Ge, aluminum on a lattice site (Al_Ge), with the pure elements as reservoirs by r2SCAN with HSE06 band edges (remark: an unsure finite-size correction; not checked against measurements) -> midgap formation energy -0.06 eV, q minimizing the formation energy E_f(q) at EF = Eg/2 above the VBM -1 e
HfZrO₄ (hafnium zirconium oxide) (space group P1̄, No. 2), sodium dopant on a zirconium site (Na_Zr), an ordered alloy, with the pure elements as reservoirs by rev-vdW-DF2 with HSE06 band edges (remark: an unsure finite-size correction; not checked against measurements) -> midgap formation energy 7.27 eV, q minimizing the formation energy E_f(q) at EF = Eg/2 above the VBM -3 e
FeSi-type RuSi (space group P213), C on Si's site, with the pure elements as reservoirs by HSE06 (remark: an unsure finite-size correction; not checked against measurements) -> midgap formation energy 4.40 eV, q minimizing the formation energy E_f(q) at EF = Eg/2 above the VBM 0.00 e, energy of formation for net charge 0 with the electron chemical potential at the VBM 4.40 eV
α-Ga₂O₃, zirconium dopant on a gallium site (Zr_Ga), with the pure elements as reservoirs by HSE06 (remark: a hybrid suits this metal reservoir poorly; not checked against measurements) -> midgap formation energy -4.56 eV, q minimizing the formation energy E_f(q) at EF = Eg/2 above the VBM 1 e, energy of formation for net charge +1 with the electron chemical potential at the VBM -6.88 eV
α-Al₂O₃ (space group R3̄c, No. 167), boron dopant on an oxygen site (B_O), with the pure elements as reservoirs by HSE06 (remark: not checked against measurements) -> midgap formation energy 10.56 eV, q minimizing the formation energy E_f(q) at EF = Eg/2 above the VBM 2 e, energy of formation for net charge +3 with the electron chemical potential at the VBM -1.08 eV, energy of formation for net charge +2 with the electron chemical potential at the VBM 2.45 eV, energy of formation for net charge +1 with the electron chemical potential at the VBM 6.72 eV, energy of formation for net charge 0 with the electron chemical potential at the VBM 11.51 eV
CuAu-I AlAs₂Ga, interstitial fluorine atom (Fᵢ), an ordered alloy, with the pure elements as reservoirs by r2SCAN with HSE06 band edges (remark: a lower state may be missing; not checked against measurements) -> midgap formation energy -3.01 eV, q minimizing the formation energy E_f(q) at EF = Eg/2 above the VBM -1 e
monoclinic As2Se3 (space group P21/c), interstitial Cl, with the pure elements as reservoirs by r2SCAN+rVV10 with HSE06 band edges (remark: a lower state may be missing; not converged with the cell's size; not checked against measurements) -> midgap formation energy 0.28 eV, q minimizing the formation energy E_f(q) at EF = Eg/2 above the VBM -1 e
baddeleyite (O₂Zr), carbon dopant on a zirconium site (C_Zr), with the pure elements as reservoirs by r2SCAN with HSE06 band edges (remark: not checked against measurements) -> midgap formation energy 9.09 eV, q minimizing the formation energy E_f(q) at EF = Eg/2 above the VBM 0.00 e